Calculated properties

Compound; Case; Theory; Remark; Ru 3d5/2 BE (vs. EF, one-point calibration to experiment) [eV]; XPS chemical shift of Ru 3d5/2 from the substrate component [eV]; Initial-state term of ΔEB(Ru 3d5/2) relative to the substrate line [eV]; Final-state (screening) contribution to the Ru 3d5/2 binding energy shift from the substrate line [eV]
bare Ru(0001) surface; "surface Ru atom (bonded to H and 9 Ru; level with the adsorbate-free surface's top heavy atom; one of 4 alike) beside reacted H2 (split into 2 × H (on Ru)), adsorbed at a surface density of 0.99 × 10¹⁴ per cm²"; r2SCAN ΔSCF on r2SCAN+rVV10 geometries; other products may be lower; 279.68; -0.32; -0.25; -0.07